Simulation summary

Calculations on TaW3Si8 (space group P4/mmm) with r2SCAN yield a density of states within about 0.4 eV of the Fermi level of 0.208 states/eV per atom.
Calculations on the (100) surface of Cd2ZnS3 (space group C2) (18.0 Å film) with Stillinger-Weber (force field) yield a surface energy of 1.01 J/m2.
With SCAN, we obtain for a neutral Ge vacancy (site 3 of 3) in SnGe3SeTe3 (space group P1) (under -1% of biaxial strain in the (001) plane (on the ordered crystal's own axes), 32-atom cell, from the pure elements) (remark: doubtful: it includes the strain energy of another functional's geometry) a formation energy of 0.14 eV.
With PBEsol, we obtain for neutral Al on the Pt site (Al_Pt) in B20 PtAl (space group P2₁3) (32 atoms per supercell) a density of states within about 0.4 eV of the Fermi level of 0.178 states/eV per atom.
With LDA+U, we obtain for rhombohedral CoCO₃ (space group R3̄c) (remark: not the ground state) a net magnetic moment of 0.60 μB/atom.
With PET-OMat-S (machine-learned potential), we obtain for orthorhombic Ta₂VMn₃Sn₂ (space group Amm2) a volume of 16.5 Å³/atom.
Calculations on a two-dimensional crystal of monoclinic PtPdTe₂Se₂ (space group Pm) (thickness 1 layer) with optB88-vdW (remark: doubtful) yield an electron affinity of 5.15 eV.
Calculations on a sheet of B2CSe (space group R3m) (3 layers) with PBE (remark: doubtful: the gap is so narrow that the bands may be inverted) yield a mean electron effective mass of 1.03 m_e.
With BLYP, we obtain for a substitutional Al atom (Al_C) in diamond (C) (substituted fraction x = 1/54) (remark: doubtful: it includes the strain energy of another functional's geometry) a substitution energy of 6.67 eV.
Calculations on neutral Se on the W site (Se_W) (next to 6 Se) in trigonal W₂Mo₂SSe₇ (space group P3m1) (36 atoms per supercell) with r2SCAN+D3(BJ) yield a computed gap between filled and empty levels of 0.000 eV.
Calculations on LaBr2Cl (space group Pm) with r2SCAN+D3(BJ)-ATM yield a formation energy of -2.63 eV/atom.
With PBEsol, we obtain for a two-dimensional crystal of AlB₃N₄ (remark: doubtful: the cell and its end members may not have kept one structure) an energy of mixing from BN and AlN as such sheets of 267.1 meV/atom.